With PET-OMAD-S (machine-learned potential), we obtain for Pb substituting for Bi in Nb3Bi in Pm-3n (1 in 8) a substitution energy of 0.38 eV.

With N12, we obtain for Hg_Cd (site 4 of 7) in Cd7S6Se in P1 (1 in 14) a substitution energy of 0.95 eV.

Calculations on Ir_Ru in Ru2CoNi2Al5 in P4/mmm (1 in 8) with PET-OMat-S (machine-learned potential) yield a substitution energy of -0.87 eV.

Calculations on Mg substituting for Sc in Sc3RhGa3Si2 in P31m (1 in 9) with r2SCAN+D3(BJ)-ATM yield a substitution energy of 1.52 eV.

Calculations on Cl_N in Y2NO in R-3m (1 in 7) with DFT-LDA (remark: doubtful: it includes the strain energy of another functional's geometry) yield a substitution energy of 2.78 eV.

Calculations on Sc_Hf (15-fold site) in Hf2TiPd4As4 in P1 (1 in 6) with GGA-PBEsol yield a substitution energy of -0.54 eV.

With GGA-PBEsol, we obtain for Nb_Ti in Ti2WAl in Fm-3m (1 in 16) a substitution energy of 0.25 eV.

With GGA-PBEsol, we obtain for Cs_Rb in rubidium metaphosphate (RbPO3) in P2_1/c (1 in 8) (remark: doubtful: the cell isn't fully relaxed) a substitution energy of -0.01 eV.

With r²SCAN, we obtain for Hg_Ga (site 2 of 3) in Ca2Ir3ZnGa4 in P-4m2 (1 in 16) a substitution energy of 1.87 eV.

Calculations on Ir_Ag in β-silver aluminate (1 in 8) with AM05 (remark: doubtful: it includes the strain energy of another functional's geometry) yield a substitution energy of 2.81 eV.

Calculations on Sb substituting for Te (site 4 of 4) in HgZn3Te4 in R3m (1 in 16) with r2SCAN+D3(BJ) (remark: doubtful: it includes the strain energy of another functional's geometry) yield a substitution energy of 1.48 eV.

With GGA-PBEsol, we obtain for Sc substituting for La in SrLaY2Co in P2/m (1 in 6) a substitution energy of 0.08 eV.

Calculations on Br_Se in BaAg2SiSe2Te2 in Fmm2 (1 in 8) with DFT-LDA (remark: doubtful: it includes the strain energy of another functional's geometry) yield a substitution energy of 0.00 eV.

With GGA-PBEsol, we obtain for Au substituting for Rh in VRh3 in Pm-3m (1 in 24) a substitution energy of 0.75 eV.

With GGA-PBEsol, we obtain for Lu_Sc (next to 8 Sc and 4 Zr) in MgSc4Zr in P4/mmm (1 in 16) a substitution energy of 0.09 eV.

With SevenNet-l3i5 (machine-learned potential), we obtain for Se_C (6-fold site) in Al6C3N2 in R-3m (1 in 12) a substitution energy of 1.98 eV.